formula & space group & method & result & experimental value \\
\hline
NaHf5Ti2Si7Te7 & Cc & r2SCAN & elongation of the equilibrium shape 1.03; flatness of the equilibrium shape 7.99; share of the equilibrium shape on its main form of face 78 %; mean surface energy of the equilibrium shape 0.28 J/m²; sphericity of the equilibrium shape 0.50 & - \\
hematite (Fe2O3) & - & r2SCAN+U & elongation of the equilibrium shape 1; flatness of the equilibrium shape 1.01; share of the equilibrium shape on its main form of face 37 %; mean surface energy of the equilibrium shape 1.40 J/m²; formation energy of a 5 nm particle -1.592 eV per atom; sphericity of the equilibrium shape 0.96 & mean surface energy 1.357 J/m² (haematite, surface free energy in vacuo) \\
hafnium zirconium carbide (HfZr3C4) & R-3m, rhombohedral & r2SCAN & elongation of the equilibrium shape 1; flatness of the equilibrium shape 1; share of the equilibrium shape on its main form of face 100 %; mean surface energy of the equilibrium shape 1.76 J/m²; formation energy of a 5 nm particle -0.810 eV per atom; sphericity of the equilibrium shape 0.81 & - \\
Zr2In2Si3Te & Pmmn, orthorhombic & r2SCAN+rVV10 & elongation of the equilibrium shape 1.07; flatness of the equilibrium shape 4.73; share of the equilibrium shape on its main form of face 72 %; mean surface energy of the equilibrium shape 0.53 J/m²; formation energy of a 5 nm particle -0.456 eV per atom; sphericity of the equilibrium shape 0.62 & - \\
cobalt gold germanide (Co2AuGe4) & R-3m, rhombohedral & r2SCAN & elongation of the equilibrium shape 1.1; flatness of the equilibrium shape 1; share of the equilibrium shape on its main form of face 40 %; mean surface energy of the equilibrium shape 1.12 J/m²; formation energy of a 5 nm particle 0.123 eV per atom; sphericity of the equilibrium shape 0.95 & - \\
CsSc2Zr2N5 & P21/m & r2SCAN & elongation of the equilibrium shape 1.05; share of the equilibrium shape on its main form of face 93 % & - \\
BeCN2 & Pbcm, orthorhombic & r2SCAN & elongation of the equilibrium shape 1.15; flatness of the equilibrium shape 19.15; share of the equilibrium shape on its main form of face 90 %; sphericity of the equilibrium shape 0.30 & - \\
scandium hafnium oxide (Sc4Hf3O12) & P-1, triclinic & r2SCAN & elongation of the equilibrium shape 1.03; flatness of the equilibrium shape 1.15; share of the equilibrium shape on its main form of face 25 %; mean surface energy of the equilibrium shape 1.17 J/m²; formation energy of a 5 nm particle -3.698 eV per atom; sphericity of the equilibrium shape 0.87 & - \\
Ba3Sb2O & Pbam, orthorhombic & r2SCAN+rVV10 & elongation of the equilibrium shape 1.04; flatness of the equilibrium shape 1.13; mean surface energy of the equilibrium shape 0.68 J/m²; formation energy of a 5 nm particle -1.608 eV per atom; sphericity of the equilibrium shape 0.95 & - \\
3R-AgNiO2 & R-3m, rhombohedral & r2SCAN & elongation of the equilibrium shape 1.89; flatness of the equilibrium shape 1; share of the equilibrium shape on its main form of face 85 %; mean surface energy of the equilibrium shape 0.77 J/m²; formation energy of a 5 nm particle -0.723 eV per atom; sphericity of the equilibrium shape 0.80 & - \\
barium scandium oxide (BaScO3) & Pm-3m, cubic & r2SCAN & elongation of the equilibrium shape 1; flatness of the equilibrium shape 1; mean surface energy of the equilibrium shape 0.81 J/m²; formation energy of a 5 nm particle -2.955 eV per atom; sphericity of the equilibrium shape 0.96 & - \\
yttrium nitride (Y6N5) & C2/m, monoclinic & r2SCAN & elongation of the equilibrium shape 1.01; flatness of the equilibrium shape 1; share of the equilibrium shape on its main form of face 66 %; mean surface energy of the equilibrium shape 1.10 J/m²; formation energy of a 5 nm particle -1.606 eV per atom; sphericity of the equilibrium shape 0.81 & - \\